Simulation summary

compound; space group; case; theory; remark; surface energy [J/m2]
InRh12Sb10Se13; P3; (10-12) face; r2SCAN+rVV10; -; 1.36
ordered Y5GaTe0.5S3.5; Pm; (10-2) face; DFT-PBEsol; -; 0.76
SrHf2O5; Amm2; (100) face; DFT-r2SCAN; -; 1.17
half-Heusler LiMgSb; F-43m; (110) face; r2SCAN+rVV10; -; 0.26
Mn7Al17O32; P-43m; (100) face; DFT-r2SCAN; -; 1.07
Co4AgSb12; Im-3; (301) face, NM calculation; DFT-r2SCAN; -; 0.85
Ag3SbS4; Pmn21; (230) face; DFT-r2SCAN; -; 0.24
Be2Ga2Al4O11; C2/c; (11-1) surface; DFT-PBEsol; -; 1.47
ThB4O8; Pnma; (100) face; DFT-r2SCAN; -; 0.86
AcSeF; P4/nmm; (111) face; DFT-r2SCAN; -; 0.62
CuTcO4; P3121; (10-10) face; r2SCAN+U+rVV10; perhaps lowered by a distortion; 0.36
La2Ir2O7; Cmc21; (131) face; DFT-r2SCAN; perhaps lowered by a distortion; 0.89
Fe4Co3; R-3m; (10-14) face; DFT-r2SCAN; -; 2.77
TiNbMo; P3m1; (10-11) face; DFT-r2SCAN; -; 2.51
Ta2FeIrGeSb; Pmn21; (011) face, NM calculation; r2SCAN+rVV10; may be polar; 2.63
Si3O6S; P21; (100) surface; DFT-r2SCAN; -; 1.10
LiBaSr2Mg2CuP4; P3; (11-21) surface; DFT-r2SCAN; -; 0.70
Pa4Ge3; I-43d; (310) face; DFT-PBEsol; -; 1.50
Mo3Zn; Pm-3n; (310) surface; DFT-r2SCAN; -; 2.84
Ti4WC4N; P63/mmc; (10-13) face; DFT-r2SCAN; -; 3.03
CaLaBiHfO6; R3; (10-14) face; DFT-r2SCAN; -; 1.02
Cu3Be8Al; R3m; (01-12) face; DFT-r2SCAN; -; 2.07
GaAlN2; Pmc21; (130) surface; r2SCAN+rVV10; -; 2.42
MgNi3Cu2; R3m; (10-14) surface; DFT-r2SCAN; -; 1.74
Na2BeSiSe4; C2; (001) face; DFT-r2SCAN; -; 0.34
ScHfN2; P4/nmm; (110) face; DFT-r2SCAN; -; 1.59
AcRhSi3; Cmcm; (100) face; DFT-r2SCAN; -; 1.13
AlGeSe; R-3m; (10-11) face; r2SCAN+rVV10; perhaps lowered by a distortion; 0.82
BeCN2; Cmc21; (100) face; DFT-r2SCAN; -; 0.46
Hf2CO; Fd-3m; (311) face; DFT-r2SCAN; -; 1.96
Sc15N17; P4/mmm; (111) face; r2SCAN+rVV10; -; 1.48
TaW2Co2NiB3; P21/c; (110) face, NM calculation; DFT-r2SCAN; -; 3.70